{"formula": "ordered TaSe0.75S1.25", "sg": "Cm", "xc": "rVV10", "average distance from the Ta site to its 6 nearest neighbors [Å]": 2.549}
{"formula": "Ta3RuCN3", "sg": "Pm", "xc": "r2SCAN", "average distance from the Ta site to its 6 nearest neighbors [Å]": 2.212}